First-principles data

* a-InGaZnO$_4$ obtained at a quenching rate of 270 K ps⁻¹, Ga atom (bonded to 5 O; 3.63 Å from the defect) at an O vacancy with one H 3.5 Å away (charge -1; as H on metal; the missing O was bonded to 1 In and 3 Zn; the metals nearest to the vacant site are In at 1.6 Å, In at 1.8 Å, Zn at 2.0 Å, Zn at 3.6 Å and In at 3.9 Å): LAK on r²SCAN geometries (remark: such values missed their lab check; a learned potential made the glass; metals trap two of the electrons, and in HSE06 such forms are almost never as stable as charge +1; includes a lasting rearrangement of the glass) quadrupole coupling C_Q of ⁷¹Ga 16.3 MHz
* zinc-blende Si$_{0.5}$Ge$_{0.5}$, Cr$_{Si}$ defect, an ordered alloy, charge 0, spin 1, about Td symmetry, nucleus: Si with 4 Ge at 2.40 Å, 7.86 Å from the atom with the most spin, mean of 12 alike: DD-PBE0 on HSE06 geometries (remark: may be spin-contaminated) net spin on the atom (in its Voronoi cell) -0.009 electrons
* InGaZnO4 (R3m) with Y on 11.1% of the Ga sites (1.4×10²¹ cm⁻³), crystal with Ga and Zn in separate layers, periodic array of neutral dopants, at the undoped r2SCAN lattice, no spin-orbit coupling: LAK on r²SCAN geometries (remark: not checked against measurements) number of free carriers per dopant in the host's bands 0.00
* second intermediate in the aqueous cleavage of the Si-N bond of Si(NH2)2(OH)-NH2 (a cluster model of silicon nitride) by two HF, 3 further explicit waters, etchant at 1 mol/L, its parts already together, associative path; at this point: adduct: B3LYP-D4/C-PCM Si-N distance (bond to the leaving group) 1.956 Å, Si-F distance (new bond) 1.651 Å, angle between the new bond and the bond to the leaving group 87 degrees
* β-trisilicon tetranitride [No. 176], Zn$_{i}$ defect, neutral charge state: DFT (r2SCAN) (remark: rough, as an atom is too loosely held to be harmonic) stretching force constant between Zn and N (the 3 nearest N) 1.0 eV/Å², stretching force constant between Zn and Si (the 3 nearest Si) 2.2 eV/Å²
* LaCl$_3$(10$\bar{1}$0) facet, reaction La* + Cl* + HNMe2(g) → La(NMe2)* + HCl(g) at a top La atom (originally bonded to 8 Cl), 1.96 nm² supercell: r²SCAN+rVV10 (remark: not checked against measurements) reaction energy of the ligand's uptake 1.46 eV
* transition-state structure for N diffusing into the W(100) slab, 1.2 N/nm², most stable subsurface site at depth ≤ 2.15 Å ↔ most stable site at depth 2.15–4.3 Å: rev-vdW-DF2 largest displacement of a host atom 0.47 Å, strain energy of the host lattice 1.85 eV
* interstitial H in non-crystalline In-Ge oxide of metal ratio In:Ge = 5:1, averaged across samples: HSE06 + transition-state theory with r²SCAN prefactors (remark: a learned potential made the glass; the activation energy is too high, to judge by measurements on In-Ga-Zn oxides) log10 of the defect's diffusivity in cm²/s (charge +1, at 100 °C) -16.7, log10 of the defect's diffusivity in cm²/s (charge +1, at 200 °C) -13.5, log10 of the defect's diffusivity in cm²/s (charge +1, at 300 °C) -11.5, log10 of the defect's diffusivity in cm²/s (charge +1, at 400 °C) -10.1
* amorphous In-Ga oxide (In:Ga = 1:5), O atom (bonded to 2 In and 2 Ga; 3.99 Å from the defect) at an O vacancy (charge 0; the missing O was bonded to 3 Ga; nearest metals Ga at 1.9 Å, Ga at 2.2 Å, Ga at 2.4 Å, Ga at 2.6 Å and Ga at 3.9 Å): DFT (r2SCAN) (remark: such values missed their lab check; a learned potential made the glass) quadrupole coupling C_Q of ¹⁷O 1.94 MHz, field-gradient asymmetry η 0.89
* TeO$_2$ (amorphous), reaction Te-O + HF → Te-F + H-O of one molecule with one Te-O bond, breaking one 1.89 Å bond, chosen for its low saddle-point energy, between an attacked Te with 4 O ligands and a leaving O linking 2 Te at an angle of 107°: r²SCAN+rVV10 (remark: a learned potential made the glass; the highest of 3 saddles; rough, as the saddle's unstable mode wasn't resolved) zero-point correction to the transition-state energy (relative to the free gas and the empty glass) 0.00 eV
* cubic yttrium sesquioxide, N$_{O}$–H$_{i}$ pair, C1-symmetric defect with net charge 0: HSE06 at r²SCAN's lattice distance H···O (to the nearest acceptor that the defect's H faces) 2.183 Å, bond length N-H (at the defect) 1.030 Å
* gas-phase conversion of SiF$_3$OH to SiF$_2$(OH)$_2$ via protonolysis by H$_2$O with release of HF: ωB97X-D3(BJ) reaction entropy at 298 K and 1 bar -0.5 J/(mol K), zero-point contribution to the reaction enthalpy -1.9 kJ/mol
* alpha-quartz SiO2 [P3221], Ga on Si's site next to Ge on Si's site, charge 0, spin 1/2, about C1 symmetry, nucleus: Si with 4 O at 1.59 to 1.62 Å, 3.52 Å from the atom with the most spin: PBEsol on HSE06 geometries (remark: HSE06, which gave the structure, may spread the hole too far; the isotropic part lacks core polarization) isotropic ²⁹Si hyperfine coupling a 3.60 MHz, axial ²⁹Si hyperfine coupling b (A∥ = a + 2b) -0.25 MHz
* stibnite Sb2S3 [Pnma], W on Sb's site, on the 4c site with 5 S neighbours at a mean 2.70 Å: DD-RSH-CAM (remark: a charge may not be stable) zero phonon line (electron capture at charge +2) 0.96 eV
* (001)-(2×1) surface of Ge, clean away from the reaction site, reaction Si2H5* → SiH2* + SiH3* (decomposition of an adsorbed fragment; the group's SiH3 moves to a surface Ge atom that is bonded to its site, and its Si atom bonds to a surface Ge atom that is bonded to its site) at neighbouring atoms of two dimers in one row (Ge-Si2H5 and Ge-H), 2.56 nm² supercell: rev-vdW-DF2//r²SCAN+rVV10 (remark: r2SCAN+rVV10 missed its lab check on barriers; a state with two lone dangling bonds may have a lower, spin-polarized form) activation barrier 0.52 eV, reverse barrier 0.47 eV
* La-substituted Pbca ZrO$_2$ (antipolar orthorhombic), La/(all cations) = 12.5%, compensating O vacancy site fraction = 3.12%, epitaxially strained to the (001) plane of the polar phase at +2% biaxial strain, in its own lowest-energy orientation, single Zr$_{28}$La$_4$O$_{62}$ SQS: HSE06 on r²SCAN+rVV10 geometries (remark: not checked against measurements; the polar phase is strongly distorted) energy relative to the polar Pca21 film -10.3 meV per formula unit
* 2H-aluminium nitride, Li$_{Al}$–H$_{i}$ pair, charge 0, spin 1/2, about Cs symmetry, nucleus: H with 1 N at 1.01 Å and 1 Li at 1.83 Å, part of the defect, 2.77 Å from the atom with the most spin: hybrid DFT (HSE06) isotropic ¹H hyperfine coupling a 0.96 MHz, axial ¹H hyperfine coupling b (A∥ = a + 2b) 3.57 MHz, net spin on the atom (in its Voronoi cell) 0.004 electrons
* monoclinic HfO$_2$(010) film with Mo(110) top and bottom electrodes and 5.6 × 10¹⁴ cm⁻² of extra oxygen, Hf atom (bonded to 6 O at 2.03 to 2.29 Å; 2.2 Å from the defect's centre; 3.2 Å into the monoclinic HfO2(010) from the electrode's outer plane) at an O vacancy (4.3 Å into the monoclinic HfO2(010) from the electrode's outer plane) in a stack: r²SCAN ΔSCF (remark: atoms' shifts narrowly missed their lab check; one small model of the interface; a lower structure may be missing; the shift's zero is unsure by a few tenths of an eV; the frozen core made Hf's shifts 21% too large in test molecules) core-level Hf 4f binding-energy shift (relative to the mean line 3 to 5.5 Å from the metal in the monoclinic HfO2(010) without the defect) -0.56 eV
* Si dangling bond back-bonded to three O atoms near the SiO$_2$/Si(001) interface, 3.1 Å into the amorphous SiO2 from interface 1, total charge 0, reaction: Si• + H2O → Si-OH + H: RPBE (remark: one path at one site in one model; the bonds that change differ from those named; the released atom ends up bonded, not free; not checked against measurements) reverse barrier 1.51 eV
* ordered Hf$_{0.5}$Zr$_{0.5}$O$_2$ [No. 7], Ta$_{Hf}$–H$_{i}$ pair, N↑ − N↓ equivalent to 1 μB at q = -1 and 0 μB at q = -2, higher-lying local minimum at q = -1: DD-r²SCAN (remark: a lower electronic state was found; the host also self-traps holes; such values missed their lab check) vertical emission energy if radiative (hole capture at charge -2) 3.95 eV
* the gas-phase insertion SiH(CH3)3 + GeH2 → CH3Si(CH3)2GeH3: CCSD(T)//ωB97X-D3(BJ) (remark: the same calculation in ωB97M-V missed its lab check on activation energies; a lower saddle may exist; its basis overbinds saddles with such heavy atoms, so the barrier is probably too low) activation enthalpy at 298 K (from separated reactants, singlet path) -36.2 kJ/mol
* GaAlSb2 [P-4m2], Mo on Ga's site, an ordered alloy: r²SCAN+rVV10 with HSE06 band edges (remark: a further charge may be stable; a charge may not be stable) lowest stable charge -1 e
* a bilayer of α-In2Se3-type In2S3 (fourfold side up) on α-In2Se3-type In2S3 (fourfold side down) sliding from AbBcA BaCcB to AbBcA CbAaC stacking, under a vertical pressure of 8 GPa, sites lettered from the bottom, anions in capitals: HSE06-D3(BJ) on r²SCAN+rVV10 geometries (remark: not checked against measurements; a layer's own planes slip at some shifts, so it may keep its form only by symmetry) change in the electrostatic potential step (vacuum above minus below) 18.2 mV, switchable 2D polarization (half the magnitude of the change in the vertical dipole per area) 0.080 pC/m
* c-boron nitride, C$_{N}$–Mg$_{B}$ pair, charge +1, spin 1/2, about C1 symmetry, nucleus: B with 4 N at 1.53 to 1.56 Å, 1.53 Å from the atom with the most spin, mean of 2 alike: r²SCAN on HSE06 geometries (remark: probably depends on the cell's size; in a test radical the isotropic part was over 25% off the all-electron value) isotropic ¹¹B hyperfine coupling a -13.6 MHz, axial ¹¹B hyperfine coupling b (A∥ = a + 2b) 1.20 MHz